With r²SCAN, we obtain for Li2MgPaS4 (space group I-4m2) a magnetic moment of 0.00 μB/atom.